First-principles data

| compound | system | functional | remark | stable charge with the Fermi level at the VBM of monolayer WS2 [e] | stable charge with the Fermi level at the CBM of monolayer WS2 [e] |
|---|---|---|---|---|---|
| an O vacancy with added N near the interface of amorphous HfO2 on monolayer WS2 | 1.1 Å into the amorphous HfO2 from interface 1 | HISS | one site in one model; shallow levels aren't counted; the defect moves or rebonds away from this site; a more oxidized form may be more stable | 3 | -1 |